First-principles data

Crystal	Symmetry	System	Theory	Electron effective mass [m_0]
C3HClTe3	P2_1/c, #14	under 4 GPa pressure	r²SCAN+rVV10+SOC	0.93
Pb2AuCuS2F2	P-4m2, #115	-	PBEsol	0.34